{"compound": "ZnSnF6", "space_group": "R-3", "method": "DFT (r2SCAN)", "principal EFG component Vzz at the Zn site [×10²¹ V/m²]": -0.59, "zinc electric field gradient (EFG) asymmetry parameter": 0.00, "magnitude of the Zn quadrupole coupling constant [MHz]": 1.73, "highest pure quadrupole resonance frequency of zinc [MHz]": 0.519, "principal EFG component Vzz at the Sn site [×10²¹ V/m²]": -0.89, "tin electric field gradient (EFG) asymmetry parameter": 0.00}
{"compound": "tau4-FeAl3Si2", "space_group": "Pbcn, #60", "method": "DFT (r2SCAN)", "3d-projected electron count per Fe site in the occupied bands": 7.2, "normalized first moment of the occupied Fe 3d projected density of states about EF [eV]": -2.03, "3p-projected electron count per Al site in the occupied bands": 2.1, "normalized first moment of the occupied Al 3p projected density of states about EF [eV]": -4.80, "3p-projected electron count per Si site in the occupied bands": 2.8, "normalized first moment of the occupied Si 3p projected density of states about EF [eV]": -4.17}
{"compound": "Ni2Pd3Au", "space_group": "P4/mmm, #123", "method": "DFT (r2SCAN)", "mean net atomic charge of Ni from Bader analysis [e]": 0.32, "mean net atomic charge of Pd from Bader analysis [e]": -0.17, "mean net atomic charge of Au from Bader analysis [e]": -0.11}
{"compound": "YAgPb", "space_group": "P-62m, #189", "method": "DFT (r2SCAN)", "interband part of Im ε(ω) at a photon energy of 0.5 eV": 22, "interband part of Im ε(ω) at a photon energy of 0.75 eV": 18, "interband part of Im ε(ω) at a photon energy of 1 eV": 24, "interband part of Im ε(ω) at a photon energy of 1.25 eV": 26, "interband part of Im ε(ω) at a photon energy of 1.5 eV": 25, "interband part of Im ε(ω) at a photon energy of 2 eV": 22}
{"compound": "TlMnSn2Cl8", "space_group": "P-1, #2", "method": "r2SCAN+U+rVV10", "electron density-of-states effective mass [m_e]": 2.1, "NC (300 K) [per cm³]": 7.4e+19, "energy separation to the next conduction band of the same spin [eV]": 2.79, "energy separation to the opposite-spin conduction band minimum [eV]": 2.33, "mh* [m_e]": 1.2, "valence band DOS mass [m_e]": 1.2}
{"compound": "Cs2SrCrCl6", "space_group": "I4/mmm", "method": "r2SCAN+U+rVV10 shifted to the HSE06 gap", "no(589 nm)": 1.69, "refractive index along the c axis at 589 nm": 1.67}
{"compound": "C6H2F4", "space_group": "P21/c", "method": "r2SCAN+rVV10", "2p-projected electron count per C site in the occupied bands": 2.5, "centre of gravity of the occupied C 2p states with respect to the top of the valence band [eV]": -5.44, "1s-projected electron count per H site in the occupied bands": 0.7, "centre of gravity of the occupied H 1s states with respect to the top of the valence band [eV]": -6.31, "2p-projected electron count per F site in the occupied bands": 5.3, "centre of gravity of the occupied F 2p states with respect to the top of the valence band [eV]": -6.03}
{"compound": "SrPt2S4", "space_group": "P2_1/m, #11", "method": "DFT (r2SCAN)", "average Bader volume per Sr atom [Å³]": 19.8, "average Bader volume per Pt atom [Å³]": 21.2, "average Bader volume per S atom [Å³]": 22.2}
{"compound": "Ca3Pt4Si4", "space_group": "Immm, #71", "method": "DFT (r2SCAN)", "reflectance at a wavelength of 450 nm [%]": 51, "reflectance at a wavelength of 550 nm [%]": 55, "reflectance at a wavelength of 633 nm [%]": 56, "reflectance at a wavelength of 650 nm [%]": 56}
{"compound": "K3Eu(PO4)2", "space_group": "P2_1/m, #11", "method": "DFT (r2SCAN)", "3p-projected electron count per P site in the occupied bands": 1.1, "centre of gravity of the occupied P 3p states with respect to the top of the valence band [eV]": -4.77, "2p-projected electron count per O site in the occupied bands": 5.0, "centre of gravity of the occupied O 2p states with respect to the top of the valence band [eV]": -2.43}
{"compound": "TaWMo2", "space_group": "Immm, #71", "method": "DFT (r2SCAN)", "calculated E_gap with SO coupling [eV]": 0.00}
{"compound": "K2CuCdF6", "space_group": "P4/mmm, #123", "method": "hybrid DFT (HSE06)", "calculated direct band gap [eV]": 3.91}